At the MACE-MPA-0+D3(BJ) (machine-learned potential) level, Li2ScSbS4 (P2/m) shows an E_f of -1.35 eV per atom.